Calculated properties

LAK on r²SCAN geometries run on amorphous ternary oxide containing gallium and zinc in a mole ratio of 1 to 2, O atom (bonded to 1 Ga and 3 Zn; 3.04 Å from the defect) at interstitial H (charge -1; as H on metal; nearest metals Zn at 1.7 Å, Zn at 1.8 Å, Zn at 2.7 Å, Zn at 3.0 Å and Zn at 3.3 Å) (remark: such values missed their lab check; a learned potential made the glass; usually not the lowest form at this charge; includes a lasting rearrangement of the glass; the sign means little, as η is near 1) finished: ¹⁷O C_Q = 3.16 MHz
a mean-field microkinetic model on optB88-vdW//rev-vdW-DF2 (worse than guessing on published processes) run on thermal ALD of NiSi on Ni/Si-terminated NiSi(010) (axes b < a < c) from NiCl₂, then SiH₄, doses: 10 Pa for 2 s then 100 Pa for 10 s, with 5 s purges (remark: this model missed its lab check; growth may be false or begin too cold, as the functionals may put it too far downhill; growth from the precursor alone may be false; some by-products' volatility is assumed; saturation is unsure, as dense layers rebuild the surface; unlimited, CVD-like growth from an endless supply of gas, off the film's composition, with solid NiCl2 favoured; the amount may depend on the film's assumed reach) finished: net growth per cycle (GPC) of Ni at 300 °C = 41 atoms/nm², net growth per cycle (GPC) of Si at 300 °C = 83 atoms/nm²
harmonic transition-state theory on optB88-vdW//rev-vdW-DF2 run on reaction TaF₅* + Si* → TaF₄* + SiF* on Si-terminated TaSi₂(10-12) precovered with 11.8 Si per nm², 1.53 nm² cell (remark: the same calculation in rev-vdW-DF2 missed its lab check on clean surfaces' barriers; the surface itself rearranges; the barrier may be too low, as DFT didn't follow the whole path; DFT didn't follow the whole path; may be too fast, as any rise to the separated fragments isn't counted) finished: base-10 logarithm of the per-site forward rate constant in s⁻¹ at 200 °C and unit coverages = 0.9, base-10 logarithm of the per-site forward rate constant in s⁻¹ at 300 °C and unit coverages = 3.0, base-10 logarithm of the per-site forward rate constant in s⁻¹ at 400 °C and unit coverages = 4.4
r2SCAN run on diamond cubic Si, (Al(Si)–Niᵢ) defect complex, charge -1 (remark: such values missed their lab check; one k-point can split like atoms by about 0.3 eV; the frozen core may make Si's shifts 10 to 20% too large) finished: initial-state Si 2p core-level binding-energy shift relative to the perfect crystal, averaged over 2 atoms 2.1 Å from the defect center = -0.68 eV, initial-state ΔBE(Si 2p) vs. defect-free crystal (single atom at r = 2.7 Å from defect center) = -0.80 eV, initial-state Si 2p core-level binding-energy shift relative to the perfect crystal, averaged over 2 atoms 3.0 Å from the defect center = -0.29 eV, initial-state ΔBE(Si 2p) vs. defect-free crystal (single atom at r = 3.4 Å from defect center) = -0.28 eV, silicon 2p initial-state core-level shift (CLS) in binding energy with respect to the pristine crystal, for the one atom with the lower value among 2 inequivalent types 3.5 Å from the center of the defect = -0.74 eV, initial-state Si 2p core-level shift (CLS, binding-energy scale) from pristine bulk for one atom in the shell 3.5 Å from the defect center, higher in value of the shell's 2 site classes = -0.25 eV
HSE06 run on Si dangling-bond site backed by three N and substituted with As, near the interface of Si₃N₄ on the polar orientations of Al₀.₂₅Ga₀.₇₅N, 1.0 Å into the amorphous Si3N4 from interface 2, the N face, (000-1), of Al0.25Ga0.75N against Si3N4 (remark: one site in one model; the glass itself may hold the carrier; includes a wider rearrangement of the stack; this method missed its lab check) finished: E(+1/0) − E_V, with E_V of Al₀.₂₅Ga₀.₇₅N = 0.56 eV
RPBE run on H diffusion along the coincidence interface of Mo(110) with TiN(001), matched at 12:10 surface cells, rotated by 26.2°, TiN strained by -1.9% and -4.1% (remark: the same calculation in r2SCAN missed its lab check; an idealized interface) finished: sum of migration energy along [-111] and any defect formation energy = 0.51 eV, sum of migration energy along [1-12] and any defect formation energy = 0.51 eV, change in diffusion activation energy from bulk to boundary (direction of lowest activation energy) = 0.35 eV, E_a,gb(min) − E_a,bulk + ΔE_seg = -0.54 eV
RPBE run on Pt_5 on clean RuAl(110), unreacted with the surface (remark: the same calculation in r2SCAN+rVV10 missed its lab check; a larger cell may hold a lower, longer shape) finished: energy of the heaped or upright form relative to the flat-lying form = 1.17 eV
r2SCAN run on amorphous ternary oxide containing indium and gallium in a mole ratio of 3 to 1, O atom (bonded to 3 In; 2.92 Å from the defect) at an O vacancy holding one H (charge +1; as H on metal; the missing O was bonded to 3 In and 1 Ga; nearest metals In at 2.0 Å, In at 2.4 Å, Ga at 2.5 Å, In at 2.6 Å and In at 2.8 Å) (remark: such values missed their lab check; a learned potential made the glass; includes a lasting rearrangement of the glass) finished: ¹⁷O C_Q = 3.43 MHz, asymmetry parameter of the nuclear quadrupole interaction = 0.47
BEEF-vdW on rescaled rev-vdW-DF2 geometries run on ferromagnetic Ni(100) slab with one Zn-for-Ni substitution 3.4 Å below the surface (remark: the same calculation in rev-vdW-DF2 missed its lab check on pure metals) finished: reaction energy for substituting Zn for Ni, consuming solid Zn and forming ferromagnetic solid Ni = -0.41 eV, energy change on moving the impurity to this site from an equivalent site 5.2 Å below the surface = 0.03 eV
ωB97M-V/SMD//B3LYP-D4 run on Int-1 of aqueous Si–O bond breaking in the SiO₂ model cluster Si(OH)₃–OSi(OSiH₃)₃ by HF plus H₃O⁺, 3 further explicit waters, etchant at 1 mol/L, its parts already together, associative path; at this point: adduct finished: Wiberg index of the scissile Si–O bond to the leaving group = 0.55, IAO-derived charge of the silicon center = 1.93 e, charge of the departing O atom in the intrinsic atomic orbital basis = -1.03 e, Wiberg bond index of the newly formed Si–F bond = 0.50
HSE06 run on As on Ga's site near the interface of Al2O3 on As-terminated In0.5Ga0.5As(001), 5.4 Å into the In0.5Ga0.5As from interface 2, the lower As-terminated (001) face of In0.5Ga0.5As against Al2O3, at a site bonded to 4 As (remark: one site in one model; this method missed its lab check) finished: E(+2/+1) − E_V, with E_V of In₀.₅Ga₀.₅As = 0.06 eV, conduction band minimum of In₀.₅Ga₀.₅As minus the (+2/+1) charge transition level = 0.46 eV, ε(+2/+1) − E_VBM, a-Al₂O₃ = 3.64 eV, energy from the +2/+1 transition level up to the amorphous Al₂O₃ CBM = 1.79 eV, E(+1/0) − E_V, with E_V of In₀.₅Ga₀.₅As = 0.30 eV, conduction band minimum of In₀.₅Ga₀.₅As minus the (+1/0) charge transition level = 0.22 eV
HSE06 run on diamond (C), (Be(C)–Sn(C)) defect complex, charge -1, spin 1/2, about C3v symmetry, nucleus: Be with 6 C at 1.62 to 2.06 Å and 1 Sn at 1.96 Å, part of the defect and with the most spin finished: spin-up minus spin-down p occupation in the atom's PAW sphere = 0.133 electrons
HISS run on β-SiC, Cr(Si) defect, net spin 1 μB at charge +1 and 2 μB at charge 0 finished: total mass-weighted distortion ΔQ (+1/0) = 0.60 amu^½ Å, largest single-atom relaxation between charge states +1 and 0 = 0.06 angstrom
HSE06 ΔSCF on r²SCAN geometries run on Ga₂O₃ in the amorphous phase, O atom (neighbours Ga at 1.84 Å (which has 5 O), Ga at 1.93 Å (5 O), Ga at 1.94 Å (5 O)), defect-free, quenched sample 5 (remark: not checked against measurements; a learned potential made the glass) finished: O 1s core-level shift (CLS) from the mean O binding energy in the pristine film = -0.68 eV
LAK on r²SCAN geometries run on amorphous ternary oxide containing indium and zinc in a mole ratio of 2 to 1, Zn atom (neighbours O at 1.89, 2.00, 2.23 and 2.30 Å; H at 1.74 Å; nearest metal In at 3.11 Å; 1.74 Å from the defect) at an O vacancy holding one H (charge +1; as H on metal; the missing O was bonded to 4 In and 1 Zn; nearest metals Zn at 2.1 Å, In at 2.3 Å, In at 2.3 Å, In at 2.5 Å and In at 2.7 Å) (remark: such values missed their lab check; a learned potential made the glass) finished: ⁶⁷Zn C_Q = -27.9 MHz, asymmetry parameter of the nuclear quadrupole interaction = 0.65
HSE06 on r²SCAN geometries (VASP) run on AlN in F-43m, Si on N's site at the intrinsic stacking fault on (111), charge -1, relative to its site in the bulk on the polar fault's lower-energy side (remark: not checked against measurements; uncertain by about 0.02 eV from the potential step across the fault) finished: site energy E_site in hexagonal (ABA) stacking at a distance of 0.3 Å from the central plane of the fault in the anion-face direction = 0.543 eV, site energy at 2.2 Å from the fault center toward the cation face (hexagonal stacking) = 0.650 eV, relative energy of the site in a cubic-stacked layer 2.8 Å from the fault centre towards the anion-terminated face = 0.096 eV
RPBE on r²SCAN geometries run on bare β-Si3N4(10-10), recoil ejection of Si from the surface, kick along the outward normal to the Si atom, which has 4 Si-N bonds to the surface and lies 0.55 Å below the highest atom, 1.32 nm² cell at 0 K (remark: not checked against measurements) finished: E_removal (neutral Si to infinite separation, unrelaxed) = 12.20 eV
r²SCAN+rVV10 run on Ti(OiPr)4 adsorbed on amorphous Al2O3 with 7.2 F per nm², coverage 0.45 per nm², intact (remark: one small patch, and a learned potential made the glass; the surface is metastable, as it has a lower form; a bond of the surface opens) finished: net charge of the adsorbed species by Bader partitioning = -0.05 e, change in vacuum level on adsorption = -2.27 eV
r²SCAN+rVV10 run on hydrogenated silicon-rich silicon nitride (SRN, a-SiN:H, H atomic fraction 13%) represented by Si₅₂N₅₆H₁₆, reaction Si-Si + HCl → Si-Cl + H-Si of one molecule with one Si-Si bond, at one 2.44 Å bond picked as typical, with the attacked Si bonded to 3 N and 1 Si, and the leaving Si to 3 N and 1 Si at angles of 90°, 114° and 119° to the bond, with the molecule beside it, before it reacts (remark: the glass is a bond-switching model) finished: r(Si_attacked···Si_leaving) = 2.59 angstrom, distance between the attacked Si and the Cl of the molecule = 2.80 angstrom, Cl–H distance (Cl from the molecule, H the transferred atom) = 1.31 angstrom, distance between the leaving Si and the transferred H = 2.54 angstrom
r²SCAN ΔSCF run on h-BN in P63/mmc, Si on B's site next to a vacancy of N, at the measured lattice, charge +2, atom: B with 2 N at 1.39 to 1.40 Å, 1.5 Å from the defect (remark: such values missed their lab check, which had only other elements) finished: B 1s XPS chemical shift relative to the defect-free host = 2.50 eV, initial-state term of ΔE_B(B 1s) (defective minus perfect crystal) = 3.39 eV, ΔE_B(B 1s) due to final-state effects (vs. the pristine host) = -0.89 eV
r2SCAN run on hexagonal TaN in P-62m, Sn(Ta) defect, the lowest of the inequivalent sites (remark: not checked against measurements; may not be converged with the cell's size) finished: defect formation energy of dissolved Sn, chemical potentials fixed by bulk Sn and bulk Ta = 4.21 eV
r2SCAN run on β-Ga2O3 (C2/m) with Re on 4.17% of the Ga sites (1.6×10²¹ cm⁻³), periodic array of neutral dopants, site beside 6 O, at the undoped r2SCAN lattice, site symmetry m, no spin-orbit coupling (remark: the same calculation in HSE06 missed its lab check; dopant states pin the Fermi level, so the carrier count is an estimate) finished: rigid-band electron optical mass along [100] of the dopant-free host at the same carrier concentration = 0.355 m_0, m_opt,b of the pristine host under rigid-band electron doping to the same carrier concentration = 0.353 m_0, m*_opt ⊥ ab (rigid-band model of the undoped host at the same electron density) = 0.342 m_0
r2SCAN run on wurtzite GaN, (B(Ga)–Nᵢ) defect complex, charge +1, Cs symmetry, local vibrational mode: the 7th highest of 8, shared by the defect's B and N, in a phonon gap finished: fraction of the mode's kinetic energy localized on the defect's N atom = 0.44, fraction of the mode's kinetic energy localized on the defect's B atom = 0.13, squared amplitude of the normalised mass-weighted eigenvector on one N atom at a distance of 1.65 Å from the defect B = 0.11, squared amplitude of the normalised mass-weighted eigenvector on one N atom at a distance of 1.60 Å from the defect B = 0.04, squared amplitude of the normalised mass-weighted eigenvector on one N atom at a distance of 1.61 Å from the defect B = 0.04, mode kinetic energy fraction on N at 1.27 Å from the defect's N = 0.03
r²SCAN+rVV10//rev-vdW-DF2 run on reaction Ti(N(CH3)2)3(Cp)* → Ti(N(CH3)2)3* + (Cp)* on Si-terminated C54-TiSi2(111) precovered with 7.7 CH3 per nm², 1.82 nm² cell (remark: the same calculation in rev-vdW-DF2 missed its lab check on clean surfaces' barriers; the surface itself rearranges; only an estimate, as no saddle converged; it binds differently on the clean surface) finished: change in apparent activation energy relative to the clean surface, both measured from the gas phase = 1.65 eV